Computed values

indium niobium oxide InNbO3 (R-3, No. 148) / r2SCAN / shear modulus: 18 GPa / Young's modulus: 44 GPa
CuNbTe2 (P21/m) / r2SCAN / shear modulus: 40 GPa / Young's modulus: 101 GPa
Mg3WO6 (P21/c) / r2SCAN / shear modulus: 89 GPa / Young's modulus: 225 GPa
barium titanium oxide BaTi2O5 (C2, No. 5) / r2SCAN / shear modulus: 70 GPa / Young's modulus: 180 GPa
Ga4SnO8 (C2/m) / r2SCAN / shear modulus: 73 GPa / Young's modulus: 190 GPa
BaZrB2O6 (R-3, No. 148) / r2SCAN / shear modulus: 41 GPa / Young's modulus: 108 GPa
TcFeAl intermetallic (I4mm, No. 107) / r2SCAN / shear modulus: 98 GPa / Young's modulus: 247 GPa
indium bismuth antimonide In4Bi3Sb (P-43m, No. 215) / r2SCAN+rVV10 / shear modulus: 18 GPa / Young's modulus: 47 GPa
yttrium tantalum nitride YTa2N4 (Pnma, No. 62) / r2SCAN / shear modulus: 142 GPa / Young's modulus: 356 GPa
Fe3Co7 intermetallic (C2/m, No. 12) / r2SCAN / shear modulus: 110 GPa / Young's modulus: 280 GPa
Ruddlesden-Popper SnBa2O4 / r2SCAN / shear modulus: 56 GPa / Young's modulus: 144 GPa
Zr4MoZn3 intermetallic (P4/mmm, No. 123) / r2SCAN / shear modulus: 46 GPa / Young's modulus: 121 GPa